{"formula": "O vacancy with added NH near the interface of amorphous Al₂O₃ on amorphous InGaZnO₄", "case": "2.0 Å into the amorphous Al2O3 from interface 1", "xc": "HSE06 hybrid DFT", "remark": "one site in one model; the glass itself may hold the carrier; includes a wider rearrangement of the stack; this method missed its lab check", "defect level (+2/0) above EV of a-InGaZnO₄ [eV]": 1.73}